Simulation summary

β-Si3N4, complex formed by Si-site C and Si-site Hf (C_Si–Hf_Si), most favourable atomic arrangement for each defect charge
functional: r²SCAN
remark: not checked against measurements
V_rel (q = 0): 5.0 Å^3
slope of the defect formation energy versus biaxial strain in the (001) plane (tensile positive) for charge state 0: -254 meV/%
strain derivative of the defect formation energy for uniaxial stress along [100] (tensile strain positive), charge state 0, minimum over defect orientations: -240 meV/%
dE_f/dε for uniaxial stress ∥ [100] (ε > 0 in tension, q = 0, max. over orientations): 36 meV/%

cubic Sc2O3 (Ia-3), Ca interstitial (Ca_i), at the lowest point of the migration energy curve
functional: HSE06
remark: not checked against measurements
charge-state +2 relaxation volume, Fermi level pinned to the valence band edge: 14.2 Å^3
relaxation volume ΔV_rel of the +2 charge state, Fermi energy at the conduction band edge: 16.8 Å^3

cubic AlAs, Ca interstitial (Ca_i), at the lowest point of the migration energy curve
functional: r²SCAN
remark: not checked against measurements
charge-state +2 relaxation volume, Fermi level pinned to the valence band edge: 23.2 Å^3
relaxation volume ΔV_rel of the +2 charge state, Fermi energy at the conduction band edge: 16.9 Å^3

diamond cubic Si (Fd-3m), complex formed by a substitutional Au dopant and a substitutional Te dopant (Au_Si–Te_Si), most favourable atomic arrangement for each defect charge
functional: HSE06
charge-state -1 relaxation volume, Fermi level pinned to the valence band edge: 15.9 Å^3
relaxation volume ΔV_rel of the -1 charge state, Fermi energy at the conduction band edge: 18.7 Å^3
formation energy shift per percent of tensile biaxial (001) strain, q = -1, at EF = EV: -122 meV/%
strain sensitivity of the defect formation energy under [110] uniaxial tensile stress, signed minimum over orientations (q = -1, Fermi level at VBM): -63 meV/%
upper limit over orientations of the formation energy vs. tensile strain slope, uniaxial stress along [110], charge -1, Fermi energy at the valence band edge: -51 meV/%

monoclinic ZrO2, complex formed by O-site Cl and Zr-site Si (Cl_O–Si_Zr), most favourable atomic arrangement for each defect charge
functional: r²SCAN
remark: not checked against measurements
charge-state +1 relaxation volume, Fermi level pinned to the valence band edge: 4.8 Å^3
relaxation volume ΔV_rel of the +1 charge state, Fermi energy at the conduction band edge: 4.9 Å^3
formation energy shift per percent of tensile biaxial (001) strain, q = +1, at EF = EV: 141 meV/%
formation energy change per unit tensile strain under [100] uniaxial stress, q = +1, EF at the valence band maximum: 22 meV/%

bixbyite In2O3 (Ia-3), complex formed by In-site Mg and O-site N (Mg_In–N_O), most favourable atomic arrangement for each defect charge
functional: HSE06
remark: not checked against measurements
charge-state +2 relaxation volume, Fermi level pinned to the valence band edge: 4.7 Å^3
relaxation volume ΔV_rel of the +2 charge state, Fermi energy at the conduction band edge: 16.6 Å^3

α-Al2O3 (R-3c), complex formed by O-site N and Al-site Zn (N_O–Zn_Al), most favourable atomic arrangement for each defect charge
functional: HSE06
remark: the pair may not be bound; not checked against measurements
charge-state -2 relaxation volume, Fermi level pinned to the valence band edge: 10.2 Å^3
relaxation volume ΔV_rel of the -2 charge state, Fermi energy at the conduction band edge: -6.2 Å^3
formation energy shift per percent of tensile biaxial (001) strain, q = -2, at EF = EV: -445 meV/%
strain sensitivity of the defect formation energy under [100] uniaxial tensile stress, signed minimum over orientations (q = -2, Fermi level at VBM): -164 meV/%
upper limit over orientations of the formation energy vs. tensile strain slope, uniaxial stress along [100], charge -2, Fermi energy at the valence band edge: -148 meV/%

cubic PtAl2 (Fm-3m), C hopping between interstitial positions, C on the Pt site with that atom kicked out in the ground state, at the highest saddle point for 3D diffusion, where C has 2 Al and 2 Pt neighbors
functional: r²SCAN
remark: rough, from a coarse k-mesh
trace of the relaxation volume tensor: 8.6 Å^3

cubic C (Fd-3m), substitutional Hf dopant (Hf_C), most favourable atomic arrangement for each defect charge
functional: r²SCAN
charge-state -1 relaxation volume, Fermi level pinned to the valence band edge: 16.7 Å^3
relaxation volume ΔV_rel of the -1 charge state, Fermi energy at the conduction band edge: 15.9 Å^3
(dE_f/dε_∥)_min over orientations, (001) biaxial strain, tension positive, q = -1, EF = E_VBM: -861 meV/%
(dE_f/dε_∥)_max over orientations, (001) biaxial strain, tension positive, q = -1, EF = E_VBM: -794 meV/%
strain sensitivity of the defect formation energy under [110] uniaxial tensile stress, signed minimum over orientations (q = -1, Fermi level at VBM): -425 meV/%
upper limit over orientations of the formation energy vs. tensile strain slope, uniaxial stress along [110], charge -1, Fermi energy at the valence band edge: -392 meV/%

diamond-cubic Ge, complex formed by a substitutional P dopant and a vacancy (P_Ge–V_Ge), most favourable atomic arrangement for each defect charge
functional: HSE06
remark: the spin is unsure
charge-state -1 relaxation volume, Fermi level pinned to the valence band edge: -20.3 Å^3
relaxation volume ΔV_rel of the -1 charge state, Fermi energy at the conduction band edge: -28.4 Å^3
formation energy shift per percent of tensile biaxial (001) strain, q = -1, at EF = EV: 120 meV/%
strain sensitivity of the defect formation energy under [110] uniaxial tensile stress, signed minimum over orientations (q = -1, Fermi level at VBM): 17 meV/%
upper limit over orientations of the formation energy vs. tensile strain slope, uniaxial stress along [110], charge -1, Fermi energy at the valence band edge: 100 meV/%

argutite (GeO2), complex formed by Ge-site Al and O-site F (Al_Ge–F_O), most favourable atomic arrangement for each defect charge
functional: HSE06
remark: not checked against measurements
V_rel (q = 0): 0.8 Å^3
slope of the defect formation energy versus biaxial strain in the (001) plane (tensile positive) for charge state 0: -32 meV/%
dE_f/dε (uniaxial stress ∥ [100], tensile ε > 0, q = 0): -9 meV/%

wurtzite ZnO (P6_3mc), complex formed by Zn-site Li and Zn-site Si (Li_Zn–Si_Zn), most favourable atomic arrangement for each defect charge
functional: DD-r²SCAN
remark: not checked against measurements
charge-state +1 relaxation volume, Fermi level pinned to the valence band edge: -4.7 Å^3
relaxation volume ΔV_rel of the +1 charge state, Fermi energy at the conduction band edge: -2.2 Å^3
formation energy shift per percent of tensile biaxial (001) strain, q = +1, at EF = EV: 30 meV/%
strain sensitivity of the defect formation energy under [100] uniaxial tensile stress, signed minimum over orientations (q = +1, Fermi level at VBM): 6 meV/%
upper limit over orientations of the formation energy vs. tensile strain slope, uniaxial stress along [100], charge +1, Fermi energy at the valence band edge: 12 meV/%

quartz (SiO2) (P3_221), complex formed by Si-site Hf and a native O interstitial (Hf_Si–O_i), most favourable atomic arrangement for each defect charge
functional: r²SCAN
remark: not checked against measurements
charge-state -1 relaxation volume, Fermi level pinned to the valence band edge: 31.6 Å^3
relaxation volume ΔV_rel of the -1 charge state, Fermi energy at the conduction band edge: 16.7 Å^3

wurtzite GaN, complex formed by Ga-site Be and Ga-site Ge (Be_Ga–Ge_Ga), most favourable atomic arrangement for each defect charge
functional: HSE06
remark: not checked against measurements
V_rel (q = 0): -8.4 Å^3
slope of the defect formation energy versus biaxial strain in the (001) plane (tensile positive) for charge state 0: 171 meV/%
strain derivative of the defect formation energy for uniaxial stress along [100] (tensile strain positive), charge state 0, minimum over defect orientations: 56 meV/%
dE_f/dε for uniaxial stress ∥ [100] (ε > 0 in tension, q = 0, max. over orientations): 59 meV/%

tetragonal MoSi2 (I4/mmm), Si vacancy (V_Si)
functional: r²SCAN
Ω_rel (supercell size: 300 sites): -2.8 Å^3

zircon-type ZrSiO4, complex formed by Si-site P and Zr-site Y (P_Si–Y_Zr), most favourable atomic arrangement for each defect charge
functional: r²SCAN
remark: not checked against measurements
V_rel (q = 0): 6.2 Å^3
slope of the defect formation energy versus biaxial strain in the (001) plane (tensile positive) for charge state 0: -161 meV/%
dE_f/dε (uniaxial stress ∥ [100], tensile ε > 0, q = 0): -77 meV/%

w-AlN, complex formed by N-site C and Al-site Sc (C_N–Sc_Al), most favourable atomic arrangement for each defect charge
functional: r²SCAN
remark: not checked against measurements
charge-state +3 relaxation volume, Fermi level pinned to the valence band edge: 14.8 Å^3
relaxation volume ΔV_rel of the +3 charge state, Fermi energy at the conduction band edge: 35.1 Å^3
formation energy shift per percent of tensile biaxial (001) strain, q = +3, at EF = EV: -118 meV/%
strain sensitivity of the defect formation energy under [100] uniaxial tensile stress, signed minimum over orientations (q = +3, Fermi level at VBM): -64 meV/%
upper limit over orientations of the formation energy vs. tensile strain slope, uniaxial stress along [100], charge +3, Fermi energy at the valence band edge: -10 meV/%

orthorhombic HfO2 (Pca2_1), complex formed by Hf-site La and the O vacancy (La_Hf–V_O), most favourable atomic arrangement for each defect charge
functional: DD-r²SCAN
remark: not checked against measurements
V_rel (q = 0): 8.7 Å^3

cubic BAs, B-site Ni (Ni_B), most favourable atomic arrangement for each defect charge
functional: HSE06
remark: not checked against measurements
charge-state -1 relaxation volume, Fermi level pinned to the valence band edge: 11.2 Å^3
relaxation volume ΔV_rel of the -1 charge state, Fermi energy at the conduction band edge: 12.2 Å^3
(dE_f/dε_∥)_min over orientations, (001) biaxial strain, tension positive, q = -1, EF = E_VBM: -194 meV/%
(dE_f/dε_∥)_max over orientations, (001) biaxial strain, tension positive, q = -1, EF = E_VBM: -135 meV/%
strain sensitivity of the defect formation energy under [110] uniaxial tensile stress, signed minimum over orientations (q = -1, Fermi level at VBM): -142 meV/%
upper limit over orientations of the formation energy vs. tensile strain slope, uniaxial stress along [110], charge -1, Fermi energy at the valence band edge: -48 meV/%

4H-SiC (P6_3mc), complex formed by Si-site Al and Si-site Mg (Al_Si–Mg_Si), most favourable atomic arrangement for each defect charge
functional: r²SCAN
remark: the spin is unsure; not checked against measurements
charge-state -1 relaxation volume, Fermi level pinned to the valence band edge: 11.1 Å^3
relaxation volume ΔV_rel of the -1 charge state, Fermi energy at the conduction band edge: 10.7 Å^3
formation energy shift per percent of tensile biaxial (001) strain, q = -1, at EF = EV: -291 meV/%
strain sensitivity of the defect formation energy under [100] uniaxial tensile stress, signed minimum over orientations (q = -1, Fermi level at VBM): -152 meV/%
upper limit over orientations of the formation energy vs. tensile strain slope, uniaxial stress along [100], charge -1, Fermi energy at the valence band edge: -99 meV/%

α-Ti, complex formed by a substitutional Pt dopant and a vacancy (Pt_Ti–V_Ti), at the lowest point of the migration energy curve
functional: PBEsol
remark: a rival form or path lies close; this method missed its lab check
trace of the relaxation volume tensor: -11.4 Å^3

hexagonal La2O3, complex formed by La-site Hf and La-site Sr (Hf_La–Sr_La), most favourable atomic arrangement for each defect charge
functional: r²SCAN
remark: not checked against measurements
charge-state -1 relaxation volume, Fermi level pinned to the valence band edge: 1.4 Å^3
relaxation volume ΔV_rel of the -1 charge state, Fermi energy at the conduction band edge: 1.1 Å^3

Ta2AlC (P63/mmc), B trapped at a vacancy of Ta, B next to 2 Al and 4 Ta, one Al atom moved from its own site to a site of Ta
functional: r²SCAN
remark: rough, from a coarse k-mesh
trace of the relaxation volume tensor: -7.9 Å^3

cubic Au (Fm-3m), complex formed by a substitutional Sn dopant and a vacancy (Sn_Au–V_Au), at the lowest point of the migration energy curve
functional: RPBE
remark: a rival form or path lies close; the same calculation in PBEsol missed its lab check
trace of the relaxation volume tensor: -1.6 Å^3

monoclinic Al8Mo3 (C2/m), complex formed by a N interstitial and the Al vacancy (N_i–V_Al), Al vacancy at the 4i site, nearest neighbor Al at 2.65 Å, β = 101°
functional: r²SCAN
Ω_rel (supercell size: 220 sites): -0.4 Å^3
shortest defect–Al distance: 1.89 Å
N–vacancy-centre distance: 2.16 Å

orthorhombic Si2N2O (Cmc2_1), W interstitial (W_i), at the lowest point of the migration energy curve
functional: r²SCAN
remark: not checked against measurements
charge-state +2 relaxation volume, Fermi level pinned to the valence band edge: -2.5 Å^3
relaxation volume ΔV_rel of the +2 charge state, Fermi energy at the conduction band edge: 18.8 Å^3

ordered Hf0.5Zr0.5O2 (Pc), complex formed by Hf-site Sr and Hf-site Ta (Sr_Hf–Ta_Hf), ordered alloy, lowest-energy configuration for each charge state
functional: DD-r²SCAN
remark: the spin is unsure; the pair may not be bound; not checked against measurements
charge-state -3 relaxation volume, Fermi level pinned to the valence band edge: 15.9 Å^3
relaxation volume ΔV_rel of the -3 charge state, Fermi energy at the conduction band edge: 9.4 Å^3
formation energy shift per percent of tensile biaxial (001) strain, q = -3, at EF = EV: -202 meV/%
formation energy change per unit tensile strain under [100] uniaxial stress, q = -3, EF at the valence band maximum: -12 meV/%

cubic CoAl (Pm-3m), He bound to the Al vacancy, He with 8 Co and 6 Al neighbors
functional: r²SCAN
remark: run without spin, though r2SCAN would give the crystal moments; rough, from a coarse k-mesh
trace of the relaxation volume tensor: -0.6 Å^3

hafnon (HfSiO4), complex formed by Hf-site Ti and a H interstitial (Ti_Hf–H_i), most favourable atomic arrangement for each defect charge
functional: r²SCAN
remark: the pair may not be bound; not checked against measurements
charge-state -2 relaxation volume, Fermi level pinned to the valence band edge: 2.9 Å^3
relaxation volume ΔV_rel of the -2 charge state, Fermi energy at the conduction band edge: -5.1 Å^3

cubic CaF2 (Fm-3m), complex formed by the F vacancy and the F vacancy (V_F–V_F), most favourable atomic arrangement for each defect charge
functional: r²SCAN
remark: not checked against measurements
charge-state -1 relaxation volume, Fermi level pinned to the valence band edge: 8.8 Å^3
relaxation volume ΔV_rel of the -1 charge state, Fermi energy at the conduction band edge: -2.0 Å^3

C-type Y2O3, complex formed by Y-site Al and Y-site Zr (Al_Y–Zr_Y), most favourable atomic arrangement for each defect charge
functional: DD-r²SCAN
remark: not checked against measurements
charge-state +1 relaxation volume, Fermi level pinned to the valence band edge: -15.9 Å^3
relaxation volume ΔV_rel of the +1 charge state, Fermi energy at the conduction band edge: -11.2 Å^3
(dE_f/dε_∥)_min over orientations, (001) biaxial strain, tension positive, q = +1, EF = E_VBM: 137 meV/%
(dE_f/dε_∥)_max over orientations, (001) biaxial strain, tension positive, q = +1, EF = E_VBM: 173 meV/%
strain sensitivity of the defect formation energy under [110] uniaxial tensile stress, signed minimum over orientations (q = +1, Fermi level at VBM): -19 meV/%
upper limit over orientations of the formation energy vs. tensile strain slope, uniaxial stress along [110], charge +1, Fermi energy at the valence band edge: 129 meV/%

monoclinic Ga2O3, complex formed by Ga-site In and a native Ga interstitial (In_Ga–Ga_i), most favourable atomic arrangement for each defect charge
functional: r²SCAN
remark: not checked against measurements
charge-state +1 relaxation volume, Fermi level pinned to the valence band edge: 28.9 Å^3
relaxation volume ΔV_rel of the +1 charge state, Fermi energy at the conduction band edge: 36.1 Å^3
formation energy shift per percent of tensile biaxial (001) strain, q = +1, at EF = EV: -389 meV/%
formation energy change per unit tensile strain under [100] uniaxial stress, q = +1, EF at the valence band maximum: -123 meV/%